According to PBEsol on HSE06 geometries, a substitutional Pt atom paired with a substitutional Sb atom in diamond cubic silicon (Fd-3m) (charge 0, spin 1/2, about Cs symmetry, nucleus: Si with 4 Si at 2.35 to 2.36 Å, 5.91 Å from the atom with the most spin, mean of 2 alike) has a Voronoi atomic spin population ρ of 0.027 electrons. At the HSE06 ΔSCF on r2SCAN+rVV10 geometries level, a V atom (in ClOV; bonded to O and Cl, and to 2 O of the surface) of the adsorbed product of the step O-H* + O-VOCl2* → (O)2VOCl* + HCl (earlier: VOCl3 binds at O-H and loses Cl as HCl) on amorphous SiO2 with 4.1 OH per nm² (coverage 0.69 per nm²) (remark: its lab check passed, but had no case like this; one small patch, and a learned potential made the glass; the surface is metastable, as it has a lower form; its calibration, in a metal, may not carry over; the product may have lower forms; less sure, as electrons probably drifted into a level that the hole pulls down; less sure for a transition metal in a compound) shows a binding energy Eb of the vanadium 2p3/2 level with respect to the vacuum level of the surface without adsorbates (calibrated to one measured line) of 524.15 eV. According to TASK on r2SCAN+rVV10 geometries, 2H-WSe2 (P63/mmc) with Sb on 6.25% of the Se sites (2.0×10²¹ cm⁻³) (bulk layered crystal, periodic array of neutral dopants, at the undoped r2SCAN+rVV10 lattice, no spin-orbit coupling) (remark: the same calculation in HSE06 missed its lab check) has a calculated bandgap shift upon doping, measured between the host-like band edges of -0.116 eV. According to HSE06 on r2SCAN+rVV10 geometries, polar orthorhombic (Pca21) Hf0.5Zr0.5O2 with La on 3.12% of the cation sites and F on 1.56% of the anion sites (stress-free, one quasi-random Zr16Hf15LaO63F cell, uniform polarization reversal with oxygen crossing the cation planes, through Pbcm) has a calculated E_gap (at the transition state) of 5.6 eV. At the harmonic transition-state theory on optB88-vdW//rev-vdW-DF2 level, the bond-breaking step HCOOH* → HCOO* + hydrogen adatom on molybdenum (110) with a preadsorbed N(CH3)2 density of 4.5 nm⁻² (1.12 nm² cell) (remark: the same calculation in rev-vdW-DF2 missed its lab check on clean surfaces' barriers; the layer rearranges into a higher form than its reference, and a lower one may exist; the barrier may be too high, as the path starts above the reactants' lowest state) shows a log10 of the rate constant of the forward reaction in s⁻¹ at 200 °C of 10.1, a log10 of the rate constant of the forward reaction in s⁻¹ at 300 °C of 10.7 and a log10 of the rate constant of the forward reaction in s⁻¹ at 400 °C of 11.2. At the r2SCAN on HSE06 geometries level, a Cr-on-Al substitution in 2H-aluminum nitride (charge 0, spin 3/2, about Cs symmetry, nucleus: Al with 4 N at 1.88 to 1.90 Å, 3.13 Å from the atom with the most spin, mean of 2 alike) (remark: the isotropic part lacks core polarization) shows an isotropic ²⁷Al HFCC of 9.90 MHz and a ²⁷Al anisotropic hyperfine constant b (A∥ = a + 2b) of 0.78 MHz. At the PBEsol ΔSCF on r2SCAN+rVV10 geometries level, an N atom (bonded to C and W) of intact adsorbed W(NtBu)2(NMe2)2 on Cu(111) (clean surface) (coverage 0.67 per nm²) (remark: not checked against measurements; a charge-transfer final state, so the main line may lie higher) shows a core-level N 1s binding-energy shift (relative to N bonded to C and W in gaseous W(NtBu)2(NMe2)2, after adding the adsorbate-free surface's work function) of 0.15 eV. At the PBEsol on r2SCAN geometries level, Ta diffusing by the vacancy mechanism in hexagonal palladium silicide (P-62m) (on Pd's site, paired with a vacancy of Pd) (remark: the same calculation in r2SCAN missed its lab check) shows an extrinsic diffusion activation energy (fixed vacancy concentration) of 1.62 eV. According to r²SCAN, an In atom (bonded to 6 O; 3.17 Å from the defect) at interstitial H (charge +1; as a hydroxyl; nearest metals In at 2.7 Å, In at 2.7 Å, In at 2.7 Å, In at 3.2 Å and In at 3.2 Å) in amorphous In-Ga-Zn-O (In:Ga:Zn = 10:1:1) (remark: not checked against measurements; a learned potential made the glass; the structure isn't a minimum in HSE06; without the cell's charged background, about 0.2 eV higher per unit of positive charge; with the core hole its sign may differ) has an initial-state chemical shift of the In 1s binding energy from its mean in the defect-free film of -0.04 eV and an In 1s binding energy shift in the initial-state approximation, relative to the same atom without the defect of 0.12 eV. At the r²SCAN level, an O atom (bonded to 2 In and 2 Zn; 2.48 Å from the defect) at interstitial H (charge -1; as a hydroxyl; nearest metals Zn at 2.2 Å, In at 2.5 Å, Zn at 2.5 Å, Zn at 2.6 Å and Zn at 2.7 Å) in amorphous indium zinc oxide with an atomic In:Zn ratio of 1:2 (remark: such values missed their lab check; a learned potential made the glass; it may ionize in a larger cell; metals trap two of the electrons, and in HSE06 such forms are almost never as stable as charge +1; includes a lasting rearrangement of the glass) shows a NQCC C_Q for ¹⁷O of 2.97 MHz and a ηQ of 0.37. At the r²SCAN level, an O atom (bonded to 3 In and 1 Zn; to 4 In without the defect; 2.80 Å from the defect) at an O vacancy holding one H (charge +1; as H on metal; the missing O was bonded to 1 In and 2 Zn; nearest metals Zn at 1.8 Å, Zn at 1.9 Å, In at 2.0 Å, In at 3.2 Å and In at 3.7 Å) in amorphous indium zinc oxide with an atomic In:Zn ratio of 5:1 (remark: not checked against measurements; a learned potential made the glass; without the cell's charged background, about 0.2 eV higher per unit of positive charge; with the core hole its sign may differ) shows an initial-state chemical shift of the O 1s binding energy from its mean in the defect-free film of -0.27 eV and an O 1s binding energy shift in the initial-state approximation, relative to the same atom without the defect of -0.09 eV. According to PBE0-D3(BJ)//ωB97X-D3(BJ), the product complex of the gas-phase protolysis Ni(Me-amd)2 + HI → Ni(Me-amd)I + HMe-amd (singlet; HMe-amd: N,N'-dimethylacetamidine, Me-amd: N,N'-dimethylacetamidinate) (remark: not checked against measurements) has a H(298 K) − ΣH(free reactants, 298 K) of -164.8 kJ mol⁻¹.